zirconium silicate [I41/amd], vacancy-H pair (V_O–H_i), charge -2, spin 1/2, about C1 symmetry, nucleus: Zr with 1 H at 1.87 Å and 6 O at 2.23 to 2.66 Å, with the most spin
functional: DD-PBE0 on HSE06 geometries
remark: hardly checked against measurements for such a metal; much of the isotropic part may be the PAW potential's error; the isotropic part is numerically unsure by about 3 MHz; the orbital term is left out, and may be large; the isotropic part lacks core polarization
isotropic ⁹¹Zr HFCC: 74.2 MHz

m-zirconia, Ga replacing Zr (GaZr), charge 0, spin 1/2, about C1 symmetry, nucleus: Zr with 7 O at 2.03 to 2.28 Å, 2.28 Å from the atom with the most spin
functional: PBEsol on HSE06 geometries
remark: a lower, rearranged state exists; the isotropic part is numerically unsure by about 3 MHz; the isotropic part lacks core polarization
isotropic ⁹¹Zr HFCC: 6.99 MHz

alpha-alumina, C-Zr pair (CO–ZrAl), charge 0, spin 1/2, about C1 symmetry, nucleus: Zr with 5 O at 2.00 to 2.18 Å and 1 C at 2.04 Å, part of the defect, 2.04 Å from the atom with the most spin
functional: r²SCAN on HSE06 geometries
remark: the isotropic part is numerically unsure by about 3 MHz; the isotropic part lacks core polarization; in a test radical the isotropic part was over 25% off the all-electron value
isotropic ⁹¹Zr HFCC: -176 MHz

baddeleyite-type hafnium oxide, Zr-Cu pair (Zr_Hf–Cu_i), charge 0, spin 1/2, about C1 symmetry, nucleus: Zr with 7 O at 2.10 to 2.32 Å and 1 Cu at 2.55 Å, part of the defect and with the most spin
functional: DD-PBE0 on HSE06 geometries
remark: hardly checked against measurements for such a metal; this charge is never the stable one; much of the isotropic part may be the PAW potential's error; the isotropic part is numerically unsure by about 3 MHz; the orbital term is left out, and may be large; the isotropic part lacks core polarization
isotropic ⁹¹Zr HFCC: 15.1 MHz

HZO [Pc], N-Si pair (NO–SiHf), polar orthorhombic phase, Hf and Zr in alternate (001) planes, charge +2, spin 1/2, on the O site with 2 Hf and 2 Zr at a mean 2.19 Å, about C1 symmetry, nucleus: Zr with 6 O at 2.00 to 2.17 Å and 1 N at 2.39 Å, 2.39 Å from the atom with the most spin
functional: HSE06
remark: the isotropic part is numerically unsure by about 3 MHz; the isotropic part lacks core polarization
isotropic ⁹¹Zr HFCC: 4.80 MHz

β-Ga2O3 [C2/m], Zn on Ga's site next to Zr on Ga's site, charge +1, spin 1/2, on the Ga site with 4 O at a mean 1.84 Å and the Ga site with 6 O at a mean 2.00 Å, about C1 symmetry, nucleus: Zr with 6 O at 1.97 to 2.21 Å, part of the defect, 4.67 Å from the atom with the most spin
functional: PBEsol on HSE06 geometries
remark: the isotropic part is numerically unsure by about 3 MHz; the isotropic part lacks core polarization
isotropic ⁹¹Zr HFCC: 0.34 MHz